PBEsol on HSE06 geometries gives a Ni_i-Se_Si pair in elemental silicon (charge +1, spin 1/2, about Cs symmetry, nucleus: Si with 4 Si at 2.35 to 2.36 Å, 9.17 Å from the atom with the most spin) (remark: probably depends on the cell's size; the isotropic part lacks core polarization) a Fermi-contact hyperfine coupling a for silicon-29 of -20.0 MHz and a ²⁹Si anisotropic HFCC A_aniso (A∥ = A_iso + 2A_aniso) of -1.22 MHz.